First-principles data

1. Ti2Pt8Ge (Immm): r2SCAN reflectance dip wavelength 630 nm, reflectivity at the dip 57 %
2. ordered ScSe0.25S0.75 (Cmmm): r2SCAN reflectance dip wavelength 410 nm, reflectivity at the dip 5 %
3. Rh3Zn7 (C2/m): r2SCAN reflectance dip wavelength 400 nm, reflectivity at the dip 38 %
4. Sr2MgPt3Sb4 (P-4m2): r2SCAN reflectance dip wavelength 590 nm, reflectivity at the dip 35 %
5. AcPdSbH (P3m1): r2SCAN reflectance dip wavelength 620 nm, reflectivity at the dip 16 %
6. intermetallic YScRuIn (P4mm): r2SCAN reflectance dip wavelength 410 nm, reflectivity at the dip 45 %
7. LaYPSe (R3m): r²SCAN+rVV10 reflectance dip wavelength 710 nm, reflectivity at the dip 5 %
8. Ti2V2Pd (I4/mmm): r2SCAN reflectance dip wavelength 460 nm, reflectivity at the dip 49 %
9. La4AuGaN (Cmcm): r2SCAN reflectance dip wavelength 520 nm, reflectivity at the dip 47 %
10. K3AuI (potassium gold iodide) (P2_1/m): r²SCAN+rVV10 reflectance dip wavelength 730 nm, reflectivity at the dip 13 %
11. Ba3Sc2O7 (barium scandium oxide) (I4/mmm): r2SCAN reflectance dip wavelength 510 nm, reflectivity at the dip 3 %
12. intermetallic TaIr2Zn (Pmmm): r2SCAN reflectance dip wavelength 480 nm, reflectivity at the dip 50 %
13. intermetallic Au2AlSn2 (Cmc2_1): r2SCAN reflectance dip wavelength 390 nm, reflectivity at the dip 53 %
14. intermetallic Sr2FeGa3 (P6_3/mmc): r2SCAN reflectance dip wavelength 440 nm, reflectivity at the dip 43 %
15. ZrTaSe4 (P2/m): r²SCAN+rVV10 reflectance dip wavelength 400 nm, reflectivity at the dip 20 %
16. intermetallic CaGaSn (P3m1): r2SCAN reflectance dip wavelength 490 nm, reflectivity at the dip 38 %
17. intermetallic Ti3CoPd2 (P4/mmm): r2SCAN reflectance dip wavelength 520 nm, reflectivity at the dip 42 %
18. Sr2PtBr (P21/m): r²SCAN+rVV10 reflectance dip wavelength 420 nm, reflectivity at the dip 25 %
19. Li2LaTa2O7 (I4/mmm): r2SCAN reflectance dip wavelength 480 nm, reflectivity at the dip 5 %
20. intermetallic BaSr2In6 (P6/mmm): r2SCAN reflectance dip wavelength 520 nm, reflectivity at the dip 39 %
21. WMo4Si3 (tungsten molybdenum silicide) (I4/mcm): r2SCAN reflectance dip wavelength 580 nm, reflectivity at the dip 50 %
22. V4O9 (vanadium oxide) (Pnma): r²SCAN+U reflectance dip wavelength 630 nm, reflectivity at the dip 16 %
23. AuZr2S4 (gold zirconium sulfide) (Fd-3m): r2SCAN reflectance dip wavelength 500 nm, reflectivity at the dip 32 %
24. intermetallic Zr2CoRu (Fm-3m): r2SCAN reflectance dip wavelength 720 nm, reflectivity at the dip 46 %
25. MgCu2-type SrAl2 (Fd-3m): r2SCAN reflectance dip wavelength 520 nm, reflectivity at the dip 51 %
26. Hf3ZrCN3 (Pm-3m): r2SCAN reflectance dip wavelength 420 nm, reflectivity at the dip 11 %
27. intermetallic LaNi2Zn10 (Fmmm): r2SCAN reflectance dip wavelength 620 nm, reflectivity at the dip 62 %
28. SrPtGeSi2 (I4mm): r2SCAN reflectance dip wavelength 490 nm, reflectivity at the dip 45 %
29. Ca3Pd2Ge4 (C2/m): r2SCAN reflectance dip wavelength 520 nm, reflectivity at the dip 43 %
30. intermetallic Ba2Pd (Pnma): r2SCAN reflectance dip wavelength 620 nm, reflectivity at the dip 36 %
31. intermetallic ScTa2Al4 (I4/mmm): r2SCAN reflectance dip wavelength 650 nm, reflectivity at the dip 47 %
32. intermetallic CaCePt4 (F-43m): r2SCAN reflectance dip wavelength 480 nm, reflectivity at the dip 51 %